DFT results

## ZnPb2S2Se (Cmc2_1)
MACE-MPA-0 (machine-learned potential) results
formation energy: -0.5 eV/atom

## ZnSrGe2O6 (R-3)
DFT-PBEsol results
formation energy: -2.0 eV/atom

## Zn4SSe3 (Pmc21)
PET-MAD-S 1.6 (machine-learned potential) results
formation energy: -0.9 eV/atom

## W2SnTe4Se2 (P3m1)
OFR2 results
remark: doubtful: it includes the strain energy of another functional's geometry
formation energy: -0.1 eV/atom

## Ta2Sn3S2Se8 (P3m1)
DFT (LDA) results
remark: doubtful: it includes the strain energy of another functional's geometry
formation energy: -0.5 eV/atom

## Ti3NP (I4/mcm)
DFT-PBEsol results
formation energy: -1.3 eV/atom

## AlTlMgTe4 (I-4)
DFT-HSE06 results
formation energy: -0.6 eV/atom

## Co5WTa2 (Pmmm)
DFT-r2SCAN results
formation energy: 0.0 eV/atom

## Pt6CoCr (P4mm)
PET-OMat-S (machine-learned potential) results
formation energy: -0.2 eV/atom

## Al2Ni5U (I4/mmm)
DFT (LDA) results
formation energy: -0.4 eV/atom

## Sn6S5 (C2/m)
DFT-HSE06 results
remark: doubtful: it includes the strain energy of another functional's geometry
formation energy: -0.2 eV/atom

## GaAl2Fe6B6 (C2/m)
SOGGA results
remark: doubtful: it includes the strain energy of another functional's geometry
formation energy: -0.4 eV/atom

## CoNb (Pnma)
MS-PBEl results
remark: doubtful: it includes the strain energy of another functional's geometry
formation energy: -0.1 eV/atom

## Y3SiN (Cmcm)
BLYP results
remark: doubtful: it includes the strain energy of another functional's geometry
formation energy: -1.0 eV/atom

## BaBiBS4 (C2/m)
PET-OMAD-S (machine-learned potential) results
formation energy: -1.0 eV/atom

## Pb2STe (Cm)
PET-OMat-S (machine-learned potential) results
formation energy: -0.5 eV/atom

## MgAlSc8Cd2Zn4 (P2/m)
MACE-MPA-0 (machine-learned potential) results
formation energy: -0.3 eV/atom

## Co2LaGeSb (P4/nmm)
DFT-PBEsol results
formation energy: -0.6 eV/atom

## Zn4AuCdMg2 (Pm)
DFT-PBEsol results
remark: doubtful: it relaxed to a cell whose proportions differ from the given one's by over 8%
formation energy: -0.1 eV/atom

## Pd3FePt4 (P4/mmm)
DFT (LDA) results
formation energy: -0.1 eV/atom

## Al2GaC (R-3m)
MACE-MPA-0 (machine-learned potential) results
formation energy: 0.0 eV/atom

## Al2Si2TeSe (P2/m)
SG4 results
remark: doubtful: it includes the strain energy of another functional's geometry
formation energy: -0.3 eV/atom

## InCo3Mn2 (Cmmm)
DFT-PBEsol results
formation energy: 0.1 eV/atom

## GaIn6N7 (R3)
SevenNet-l3i5+D3(BJ) (machine-learned potential) results
formation energy: -0.1 eV/atom

## InAlGa2Cu4Pd4Zr4 (I-42m)
AM05 results
remark: doubtful: it includes the strain energy of another functional's geometry
formation energy: -0.6 eV/atom

## Al5InAsSb5 (P3m1)
AM05 results
remark: doubtful: it includes the strain energy of another functional's geometry
formation energy: -0.1 eV/atom

## HgInCsSe2 (Cmme)
MACE-MPA-0 (machine-learned potential) results
formation energy: -0.4 eV/atom

## NiRbCsI5 (Imm2)
DFT-PBEsol results
formation energy: -1.0 eV/atom

## Al3Au4La (P4/mmm)
PET-OMAD-S (machine-learned potential) results
formation energy: -0.5 eV/atom

## Ti2WO6 (P-31m)
DFT-PBEsol results
formation energy: -2.7 eV/atom

## Sb7O5F11 (C2)
SevenNet-l3i5 (machine-learned potential) results
formation energy: -2.0 eV/atom

## Pd5Ag (C2/m)
MACE-MPA-0 (machine-learned potential) results
formation energy: 0.0 eV/atom